Simulation summary

Calculations on monoclinic ZrSnS4 in No. 8 with LDA (remark: doubtful: it includes the strain energy of another functional's geometry) yield a mixing energy relative to SnS2 and ZrS2 in the P63mc structure of 73.11 meV/atom.

Calculations on monoclinic ZrSn3S8 in No. 8 with rev-vdW-DF2 yield a mixing energy relative to SnS2 and ZrS2 in the P63mc structure of 34.19 meV/atom.